DFT results

With HSE06 on r2SCAN geometries, we obtain for a Zn atom (bonded to 4 O; 3.68 Å from the defect) at an O vacancy holding two H (charge 0; as two H on metals; the missing O was bonded to 2 Ga and 1 Zn; nearest metals Ga at 1.9 Å, Zn at 2.1 Å, Ga at 2.5 Å, Ga at 3.1 Å and Zn at 3.4 Å) in amorphous InGaZnO4 (remark: such values missed their lab check; a learned potential made the glass) a quadrupole coupling C_Q of ⁶⁷Zn of -30.3 MHz.